| compound | symmetry | case | theory | remark | ¹⁴N nuclear quadrupole coupling constant [MHz] | site spin magnetisation (Voronoi-cell integration) [electrons] |
|---|---|---|---|---|---|---|
| β-Si3N4 | P63/m | As on N's site, charge +1, spin 1/2, on the N site with 3 Si at a mean 1.73 Å, about C3h symmetry, nucleus: N with 3 Si at 1.73 Å, 5.77 Å from the atom with the most spin, mean of 2 alike | r2SCAN on HSE06 geometries | this charge is never the stable one | -2.20 | 0.007 |
| wurtzite AlN | - | P substitutional on Al (P_Al), charge -1, spin 1/2, about Cs symmetry, nucleus: N with 4 Al at 1.88 to 1.91 Å, 3.29 Å from the atom with the most spin, mean of 2 alike | r2SCAN on HSE06 geometries | this charge is never the stable one | -0.15 | 0.017 |